antiperovskite Sc3TlC: theory against experiment

Lattice constant a. In the lab it is 4.517 Å (cubic antiperovskite). Calculations give 4.503 Å with DFT-PBEsol, 4.544 Å with DFT-r2SCAN and 4.556 Å with DFT-PBE.